| crystal | symmetry | functional | largest single-site spin moment (m_max) [μB] |
|---|---|---|---|
| Ca5MnSe6 | C2/m | r2SCAN+rVV10 | 4.634 |